Calculated properties

Within LMBJ, Li2AlGaI8 (space group C2) is found to have an electron effective mass m* of 1.52 m₀.
Within PBEsol, ordered Cs0.8Li0.2I (space group R-3m, #166) is found to have an electron effective mass m* of 0.33 m₀.
Within WC, strontium hexafluorogermanate (SrGeF6) (space group Fm-3m, #225) is found to have an electron effective mass m* of 0.66 m₀.
TlLi2PO4 (space group I-42m, #121) was studied in HLE16, where its electron effective mass m* equals 0.87 m₀.
Al5As4Sb (space group I-4m2) was studied in r²SCAN (remark: doubtful), where its electron effective mass m* equals 0.35 m₀.
Hf2LaNaO6 (space group R3, #146) was studied in rev-vdW-DF2, where its electron effective mass m* equals 1.13 m₀.
Within LDA, BaRbCO3F (space group P-6m2, #187) is found to have an electron effective mass m* of 0.56 m₀.
Within HSE06+D3(BJ), HfTeH2 (space group R-3m, #166) is found to have an electron effective mass m* of 0.34 m₀.
Within r2SCAN+D3(BJ)-ATM, scandium tantalate (ScTaO4) (space group I41/a, #88) is found to have an electron effective mass m* of 1.65 m₀.
Within LDA, InGa2P2As (space group I-4m2) is found to have an electron effective mass m* of 0.05 m₀.
Within PBEsol, BiYO2S (space group P3m1, #156) is found to have an electron effective mass m* of 0.56 m₀.
Within r²SCAN, Rb3Cr3Se2S4 (space group P1) (remark: doubtful) is found to have an electron effective mass m* of 0.54 m₀.
ordered AlP0.25As0.75 (space group P-4m2, #115) was studied in rSCAN, where its electron effective mass m* equals 0.31 m₀.
AgAlSeS (space group P3m1, #156) was studied in rMS-RPBEl, where its electron effective mass m* equals 0.16 m₀.
Within LDA, AlScY4N6 (space group C2/m, #12) (remark: doubtful: the gap is so narrow that the bands may be inverted) is found to have an electron effective mass m* of 0.21 m₀.
Within r2SCAN+D3(BJ)-ATM, ZrLi2Cs2Se4 (space group C222, #21) is found to have an electron effective mass m* of 1.08 m₀.
Sn3HfS6Se2 (space group R-3m, #166) was studied in PBEsol, where its electron effective mass m* equals 0.42 m₀.
K3RbCl4F4 (space group Amm2) was studied in HSE03, where its electron effective mass m* equals 1.55 m₀.
Within PBEsol, IrCdKH6 (space group F-43m, #216) (remark: doubtful) is found to have an electron effective mass m* of 0.97 m₀.
MgBeGe2As4 (space group I-4) was studied in PBEsol+D3, where its electron effective mass m* equals 0.19 m₀.
Al3AsSb2 (space group Imm2, #44) was studied in PBEsol, where its electron effective mass m* equals 0.35 m₀.
Bi3SbSeTe5 (space group Cm, #8) was studied in r2SCAN+D4, where its electron effective mass m* equals 0.12 m₀.
Ca2MnI6 (space group P-31m) was studied in LDA (remark: doubtful), where its electron effective mass m* equals 4.99 m₀.
H6O2ICl (space group R3m, #160) was studied in vdW-DF-C09 (remark: doubtful: it relaxed to a cell whose proportions differ from the given one's by over 8%), where its electron effective mass m* equals 0.35 m₀.